Calculated properties

* elementary step cyclo-CH(SiI2)CHCHCHCH* → (Cp)* + SiI2* on the Si termination of PtSi(011) (cell axes b < a < c): RPBE//rev-vdW-DF2 activation barrier from the adsorbed reactant 1.19 eV
* RuAl (space group Pm-3m, cubic), randomly distributed H interstitials, concentration of 6.1 per 100 host sites: PBEsol density of states at the Fermi level 0.71 states/(eV atom)
* Al-doped, O-deficient anatase TiO2 (2 Al_Ti + 1 V_O in 16 f.u.), space group P1, single quasi-random configuration, relaxed stress-free cell, referred to ideal anatase axes with a ≤ b: PBEsol on r2SCAN+rVV10 geometries (remark: not checked against measurements) mean Born effective charge of O along a -3.06 e, mean Born effective charge of O along b -2.88 e, mean Born effective charge of O along c -2.67 e
* gas-phase ion-pair formation e⁻ + HfCl4(py) → HfCl3(py)⁺ + Cl⁻ + e⁻, py: pyridine: r2SCAN-D4//ωB97X-D3(BJ) (remark: not checked against measurements) thermochemical threshold energy at 0 K 6.76 eV
* heavily silicon-doped β-Ga2O3 (C2/m) with dopants occupying 4.17% of the gallium sites (1.6×10²¹ atoms/cm³), periodically repeated neutral dopants, site with 4 O neighbors and point symmetry m, r2SCAN lattice constants of the pristine host, no SOC: LAK on r2SCAN geometries (remark: not checked against measurements) dopant scattering potential for electrons (rms matrix element times cell volume, between states 0.67 Å⁻¹ apart and 1.21 eV from the band edge) 35 eV Å³
* diamond cubic Si (space group Fd-3m), interstitial Be, net spin 0 μB at charge +2 and 1 μB at charge +1: DD-r2SCAN (remark: one vibration describes it poorly; such values missed their lab check) Huang Rhys factor (charge +2, from the geometry of charge +1) 4.0, effective phonon energy (charge +2, along the +2/+1 configuration coordinate) 28 meV, Huang Rhys factor (charge +1, from the geometry of charge +2) 1.8, effective phonon energy (charge +1, along the +2/+1 configuration coordinate) 21 meV, emission width at 0 K (hole capture at charge +1) 0.02 eV
* near-interface oxygen vacancy in a-Al2O3/a-SiO2, site in the amorphous SiO2 film, 3.1 Å off interface 1, CN = 2 (Si): HSE06 (remark: one site in one model; this method missed its lab check) isotropic Si-29 hyperfine coupling of the atom with the most spin (charge state +1) -1251.1 MHz
* organosilicate glass (SiCOH) with one methyl group to each Si (modelled as Si22C22O33H66), reaction Si-O + HCl → Si-Cl + H-O of one molecule with one Si-O bond, lowest found in a search over such bonds: r2SCAN on r2SCAN+rVV10 geometries (remark: barely checked against measurements; the glass is a bond-switching model; probably about 0.2 eV too low, to judge by coupled cluster on molecules) transition-state energy (relative to the free gas and the empty glass) 1.04 eV
* Ti (space group P63/mmc, hexagonal), C bound to a monovacancy, C adjacent to 6 Ti: PBEsol on rescaled r2SCAN geometries (remark: not checked against measurements; a site further from the vacancy may bind it more) binding energy of interstitial C to the vacancy (positive if they attract, without zero-point energy) -0.02 eV, binding energy of interstitial C to the vacancy (positive if they attract, with zero-point energy from r2SCAN) -0.02 eV
* the reaction Al(CH3CH(CH3)O)(CH3)* → Al(CH3)* + CH3CH(CH3)O* on Al-terminated γ-TiAl(110): optB88-vdW//rev-vdW-DF2 (remark: the same calculation in rev-vdW-DF2 missed its lab check) activation barrier from the adsorbed reactant 0.54 eV
* gas-phase reaction Al(MeCp)I2 → AlI2 + MeCp: ωB97M(2)//PBE0-D3(BJ) (remark: not checked against measurements) reaction enthalpy at 298 K 326.3 kJ/mol
* low-density a-InGaZnO4 (ρ = 4.75 g/cm³), Ga atom (bonded to 4 O; 3.38 Å from the defect) at an O vacancy holding one H (charge +1; as H on metal; the missing O was bonded to 1 In, 1 Ga and 1 Zn; nearest metals In at 2.0 Å, Zn at 2.0 Å, Ga at 3.4 Å, In at 3.6 Å and Zn at 4.1 Å): HSE06 on r2SCAN geometries (remark: such values missed their lab check; a learned potential made the glass) quadrupole coupling C_Q of ⁷¹Ga -27.2 MHz
* Sn4 cluster on Ru(0001), no reaction with the surface: r2SCAN+rVV10 (remark: this method missed its lab check; the program warned about an electronic state) energy of the heaped or upright form less the flat-lying form 1.47 eV
* the gas-phase dissociative ionization e⁻ + OF → O⁺ + F + 2 e⁻: B2GP-PLYP-D3(BJ)//ωB97X-D3(BJ) (remark: not checked against measurements) thermochemical threshold energy at 0 K 15.68 eV
* cubic CaF2, vacancy-hydrogen pair (v_Ca–H_i), global-minimum configuration found for each charge state: HSEsol (remark: not checked against measurements) lowest principal value of the elastic dipole (positive if it expands the crystal) (charge -1, Fermi level at the valence band top) 3.3 eV, middle principal value of the elastic dipole (positive if it expands the crystal) (charge -1, Fermi level at the valence band top) 6.2 eV, highest principal value of the elastic dipole (positive if it expands the crystal) (charge -1, Fermi level at the valence band top) 6.6 eV
* HfSiO4 (space group I41/amd), vacancy of Hf, charge 0, atom: O with 1 O at 1.49 Å, 1 Si at 1.71 Å and 1 Hf at 2.35 Å, 2.3 Å from the defect: HSE06 ΔSCF on r2SCAN geometries (remark: such values missed their lab check) core-level O 1s binding-energy shift (relative to the perfect crystal) 2.44 eV
* ferroelectric LiNbO3 (space group R3c), interstitial B, with the pure elements as reservoirs: HSE06 (remark: a lower state may be missing; not checked against measurements) formation energy with Fermi level in mid gap -3.58 eV, most stable charge with Fermi level in mid gap 3 e, formation energy with Fermi level at valence band top (charge +3) -11.42 eV, formation energy with Fermi level at valence band top (charge +2) -7.19 eV
* gaseous Si(NMe2)(OMe)2, name: (dimethylamido)dimethoxosilicon: B2GP-PLYP-D3(BJ)//ωB97X-D3(BJ) (remark: not checked against measurements) vertical ionization energy 7.06 eV, adiabatic ionization energy 5.53 eV, vertical electron affinity 0.31 eV, adiabatic electron affinity 1.16 eV, anion vertical detachment energy 2.02 eV
* chlorine incorporated in place of oxygen in the amorphous Ga2O3 network, in place of an O atom that had three Ga nearest neighbors at 1.81, 1.87 and 1.92 Å: HSE06 (remark: a learned potential made the glass; not checked against measurements; one site in one model) transition level below conduction band (+1/-1) 0.04 eV
* unimolecular decomposition of NbH4(g) to NbH3(g) and H(g): r2SCAN-D4//ωB97X-D3(BJ) (remark: not checked against measurements; a structure keeps a stray imaginary mode) bond dissociation energy at 0 K 2.70 eV
* In at the Σ11 (332)[1-10] symmetric tilt grain boundary in bcc Mo, substituting for Mo 3.8 Å from the boundary plane, one solute atom per 0.93 nm²: r2SCAN (remark: this method missed its lab check) segregation energy from a substitutional site in bulk Mo (negative if bound) -0.21 eV
* Fe substitutional at the Mo site of freestanding single-layer 2H-MoSe2: dielectric-dependent range-separated hybrid r2SCAN (remark: such values missed their lab check) transition level above valence band (+2/+1) -0.08 eV, transition level below conduction band (+2/+1) 2.52 eV, transition level relative to the vacuum level (+2/+1) -6.07 eV, transition level above valence band (+1/0) 0.69 eV, transition level below conduction band (+1/0) 1.75 eV, transition level relative to the vacuum level (+1/0) -5.30 eV
* gas-phase dissociative ionization e⁻ + Mo(O)Et → MoEt + O⁺ + 2 e⁻: CCSD(T)//ωB97X-D3(BJ) (remark: not checked against measurements; a large triples correction) thermochemical threshold energy at 0 K 19.72 eV
* intermediate in the aqueous cleavage of the Ge-Si bond of GeH(OH)2-SiH3 (a cluster model of SiGe) by water, 3 further explicit waters, in pure water, direct path with no adduct; at this point: with the bond broken and a new group on the center: ωB97M-V/SMD//B3LYP-D4 intrinsic atomic orbital charge on the central Ge 1.50 e, intrinsic atomic orbital charge on the leaving Si -0.24 e